First-principles data

We ran r2SCAN with HSE06 band edges on a Ta dopant on an Al site in ordered In₀.₁₂₅Al₀.₈₇₅N [Cm] (chemically ordered alloy, 4b position with a first shell of 4 N at a mean radius of 1.90 Å, each μ fixed at its elemental-phase value) (remark: not checked against measurements) and found that its formation energy with the Fermi level at midgap is 1.56 eV and its favored charge state for the Fermi level at the gap center is 2 e.
We ran r2SCAN+rVV10//rev-vdW-DF2 on MoCl₅ on the (110) surface of molybdenum precovered with 10.7 hydrogen atoms per nm² (supercell area of 1.12 nm²) (remark: the same calculation in rev-vdW-DF2 missed its lab check on clean surfaces; the layer rearranges into a higher form than its reference, and a lower one may exist; an adsorbed state may be short-lived; it may split as it lands; a ligand has nearly left the adsorbed molecule) and found that its adsorption energy E_ads (negative = bound) is -5.20 eV and its change in adsorption energy relative to the clean surface (positive = weaker binding) is 1.75 eV.
When gaseous Ir(hfac)(C2H4)2⁻ (doublet, anion of: bis(ethylene)(hexafluoroacetylacetonato)iridium) is calculated with ωB97X-D3(BJ), the q_Hirshfeld(Ir) is 0.27 e, the Hirshfeld charge on the hexafluoroacetylacetonato ligand is -0.95 e, the Hirshfeld charge on each ethylene ligand is -0.16 e, the Hirshfeld spin population on the Ir atom is 0.00, the Hirshfeld spin population on the hexafluoroacetylacetonato ligand is 0.98 and the Hirshfeld spin population on each ethylene ligand is 0.01.
We ran B2GP-PLYP-D3(BJ)//ωB97X-D3(BJ) on the gas-phase dissociative ionization e⁻ + AlHF2 → AlHF + F⁺ + 2 e⁻ (remark: not checked against measurements) and found that its thermodynamic energy threshold E_thr at 0 K is 24.10 eV.
We ran transition-state theory with Eckart tunneling on r2SCAN-D4//ωB97X-D3(BJ) on the gas-phase silylation Co(tmeda)Cl2 + SiH4 → Co(tmeda)(SiH3)Cl + HCl (tmeda: tetramethylethylenediamine) (remark: not checked against measurements) and found that its common logarithm of the high-pressure limiting rate coefficient in cm³ molecule⁻¹ s⁻¹ at 100 °C is -31.3, its common logarithm of the high-pressure limiting rate coefficient in cm³ molecule⁻¹ s⁻¹ at 200 °C is -27.5, its common logarithm of the high-pressure limiting rate coefficient in cm³ molecule⁻¹ s⁻¹ at 300 °C is -24.9 and its common logarithm of the high-pressure limiting rate coefficient in cm³ molecule⁻¹ s⁻¹ at 400 °C is -23.0.
We ran r2SCAN+rVV10 on the reaction La(C2H5)* + 2 F* → La vacancy + LaF2(C2H5)(g) at a top La atom (originally bonded to 9 F) on LaF3(0001) (1.33 nm² cell) (remark: not checked against measurements) and found that its energy to desorb the etch product is 6.08 eV.
We ran scalar-relativistic MP2 on a free pair of neutral helium and cobalt atoms (lowest state found, head-on (180° c.m. scattering), c.m. energies) (remark: not checked against measurements) and found that its minimum internuclear distance at a collision energy of 1 eV is 1.478 angstrom, its minimum internuclear distance at a collision energy of 3 eV is 1.217 angstrom, its minimum internuclear distance at a collision energy of 10 eV is 0.970 angstrom, its minimum internuclear distance at a collision energy of 30 eV is 0.752 angstrom, its minimum internuclear distance at a collision energy of 100 eV is 0.529 angstrom and its minimum internuclear distance at a collision energy of 300 eV is 0.3621 angstrom.
When an In atom (bonded to 6 O; 3.95 Å from the defect) at an O vacancy holding one H (charge -1; as H on metal; the missing O was bonded to 2 Ga and 1 Zn; nearest metals Zn at 1.6 Å, Ga at 1.8 Å, Ga at 1.9 Å, Zn at 3.2 Å and In at 3.3 Å) in amorphous InGaZnO4 is calculated with r²SCAN (remark: not checked against measurements; a learned potential made the glass; it may ionize in a larger cell; metals trap two of the electrons, and in HSE06 such forms are almost never as stable as charge +1; without the cell's charged background, about 0.2 eV higher per unit of positive charge; with the core hole its sign may differ), the initial-state In 1s core-level shift (CLS) from the mean In binding energy in the defect-free film is 0.00 eV and the initial-state In 1s core-level shift (CLS) from the same atom's binding energy in the pristine structure is -0.02 eV.